Calculations on intergranular diffusion of In along the Σ5 (210)[001] symmetrical tilt boundary in fcc Rh with DFT (PBEsol) (remark: the same calculation in r2SCAN missed its lab check) yield an energy of the segregated solute minus that at its most stable site in bulk Rh of -0.84 eV.